## HfZr2N3 (P-3m1)
CHGNet 0.3.0 (machine-learned potential) results
cell volume per atom: 12 Å³/atom

## Hf2ZrNbO8 (Pmm2, no. 25), uniaxial strain ε = +2.4% along [001]
MACE-MPA-0 (machine-learned potential) results
strain energy: 5.328 meV per atom
axial stress under uniaxial loading (tensile positive): 5.993 GPa

## ordered Si0.5Ge0.5 (P3m1, no. 156)
DFT-LDA results
effective mass of electrons: 0.32 m0

## InSb3STe2Se3 (Cm, no. 8)
r2SCAN+D3(BJ) results
remark: doubtful: it includes the strain energy of another functional's geometry
E_form: -0.2 eV atom⁻¹